Bi2Sb4SeTe8 in P3m1, applied [1-100]–[11-20] shear of +6.75% by rev-vdW-DF2 => strain energy 12.28 meV atom⁻¹, τ_shear 1.776 GPa
GdCuSi in P63/mmc, -4.5% biaxial strain in the (10-10) plane, other dimensions held by MACE-MPA-0 (machine-learned potential) => strain energy 50.26 meV atom⁻¹, mean in-plane stress (negative in compression) -10.41 GPa
SrMnIrAs2 in F222, uniaxial [001] strain of +1.6% by SevenNet-l3i5 (machine-learned potential) => strain energy 1.088 meV atom⁻¹, uniaxial tensile stress (negative in compression) 1.099 GPa
Mo15Co in Pm-3m, uniaxial [111] strain of +1.5% by SevenNet-0 (machine-learned potential) => strain energy 0.347 meV atom⁻¹, uniaxial tensile stress (negative in compression) 0.559 GPa
LaPtPdIn2 in P4/nmm, applied [110]–[001] shear of +2.25% by SevenNet-l3i5 (machine-learned potential) => strain energy 0.358 meV atom⁻¹, τ_shear 0.221 GPa
Fe3AlInSi3 in P-1, +2% isotropic strain within the (001) plane by DFT-PBEsol (remark: doubtful: two programs disagree under PBEsol) => strain energy 10.08 meV atom⁻¹
Ga4Al4TeSe7 in P3m1, -1.5% biaxial strain in the (0001) plane by PET-MAD-S 1.6+D3(BJ) (machine-learned potential) => strain energy 4.239 meV atom⁻¹, mean in-plane stress (negative in compression) -1.844 GPa
InPbSb in P63mc, +1.5% isotropic strain within the (0001) plane by PET-OMAD-S (machine-learned potential) => strain energy 1.682 meV atom⁻¹, mean in-plane stress (negative in compression) 0.586 GPa
In5GaP3Sb3 in P3m1, uniaxial [0001] strain of +1.2% by PET-MAD-S 1.6 (machine-learned potential) => strain energy 1.147 meV atom⁻¹, uniaxial tensile stress (negative in compression) 1.058 GPa
Pb7SnS6Se2 in P2/m, (100) in-plane biaxial strain of +3%, no out-of-plane cell relaxation by DFT-PBEsol => strain energy 18.61 meV atom⁻¹, mean in-plane stress (negative in compression) 3.633 GPa
MgZnO2 in Cm, -0.8% biaxial strain in the (001) plane by rigid-ion Morse (force field) => strain energy 0.746 meV atom⁻¹, mean in-plane stress (negative in compression) -1.262 GPa
CdI2-type SiS2 in P-3m1, applied [0001]–[1-100] shear of +2.25% by DFT (LDA) => strain energy 0.329 meV atom⁻¹, τ_shear 0.238 GPa
CsUTiTe5 in Pmma, +2.4% isotropic strain within the (001) plane by DFT-PBEsol (remark: doubtful) => strain energy 6.886 meV atom⁻¹
SiO2 in P1, uniaxial [100] strain of +1% by PET-OMat-S+D3(BJ) (machine-learned potential) => strain energy 0.546 meV atom⁻¹, uniaxial tensile stress (negative in compression) 1.042 GPa
In2B2Al3As7 in R3m, -1% isotropic strain within the (0001) plane by DFT-PBEsol => strain energy 2.011 meV atom⁻¹, mean in-plane stress (negative in compression) -1.474 GPa
ordered Cd0.25Hg0.25Zn0.5Te in Cm, +1% isotropic strain within the (001) plane by DFT-PBEsol => strain energy 0.955 meV atom⁻¹, mean in-plane stress (negative in compression) 0.606 GPa
L21 FeCo2Ga, -1.6% isotropic strain within the (001) plane by PET-OMat-S (machine-learned potential) => strain energy 3.717 meV atom⁻¹, mean in-plane stress (negative in compression) -3.084 GPa
KNaZn3O4 in Cm, (001) in-plane biaxial strain of +2.25%, no out-of-plane cell relaxation by MACE-MPA-0 (machine-learned potential) => strain energy 7.059 meV atom⁻¹, mean in-plane stress (negative in compression) 3.392 GPa
YPd5Al4 in P4/mmm, uniaxial [100] strain of +0.75% by DFT-HSE06 (remark: doubtful: differences from other cells or methods may come from unequal k-meshes, smearings or other settings) => strain energy 0.156 meV atom⁻¹, uniaxial tensile stress (negative in compression) 0.292 GPa
TaNi3 in Pmmn, +2% uniaxial strain along [100] by SevenNet-l3i5 (machine-learned potential) => strain energy 2.811 meV atom⁻¹, uniaxial tensile stress (negative in compression) 3.709 GPa
Ga4NP3 in P3m1, uniaxial [1-100] strain of +1% by MACE-MPA-0 (machine-learned potential) => strain energy 0.545 meV atom⁻¹, uniaxial tensile stress (negative in compression) 0.925 GPa
Hf2TiRu in P4/mmm, (001) in-plane biaxial strain of +1.5%, no out-of-plane cell relaxation by MACE-MPA-0 (machine-learned potential) => strain energy 7.892 meV atom⁻¹, mean in-plane stress (negative in compression) 4.434 GPa
Nb2VN3 in Cm, uniaxial [100] strain of -1.2% by MACE-MPA-0 (machine-learned potential) => strain energy 1.721 meV atom⁻¹, uniaxial tensile stress (negative in compression) -4.523 GPa
AgPbSeF in P4/nmm, +2% isotropic strain within the (001) plane by PET-OMAD-S (machine-learned potential) => strain energy 3.757 meV atom⁻¹, mean in-plane stress (negative in compression) 1.440 GPa
Fe5CoNi2 in I4/mmm, -2% isotropic strain within the (001) plane by DFT-PBEsol (remark: doubtful) => strain energy 8.849 meV atom⁻¹
CuZr2Sb3 in P-4m2, +2% isotropic strain within the (001) plane by SevenNet-l3i5 (machine-learned potential) => strain energy 3.343 meV atom⁻¹, mean in-plane stress (negative in compression) 0.730 GPa
Ca2TiSnPN3 in Pm, +1.2% isotropic strain within the (001) plane by DFT-r2SCAN => strain energy 2.597 meV atom⁻¹, mean in-plane stress (negative in compression) 2.403 GPa
rhombohedral Bi2Se3 in R-3m, +3% uniaxial strain along [1-100] by PET-OMat-S+D3(BJ) (machine-learned potential) => strain energy 4.285 meV atom⁻¹, uniaxial tensile stress (negative in compression) 1.634 GPa
TiPd3 in Pmmn, (001) in-plane biaxial strain of +3%, no out-of-plane cell relaxation by MACE-MPA-0 (machine-learned potential) => strain energy 29.15 meV atom⁻¹, mean in-plane stress (negative in compression) 9.403 GPa
W in Pm-3n, uniaxial [110] strain of -1% by MS1 => strain energy 1.804 meV atom⁻¹, uniaxial tensile stress (negative in compression) -3.434 GPa
orthorhombic LaTaO4, +3% strain along [100], no Poisson relaxation by DFT-r2SCAN => strain energy 14.14 meV atom⁻¹, uniaxial tensile stress (negative in compression) 10.96 GPa
wurtzite InAs in P63mc, +2% uniaxial strain along [0001] by optB88-vdW => strain energy 3.063 meV atom⁻¹, uniaxial tensile stress (negative in compression) 1.691 GPa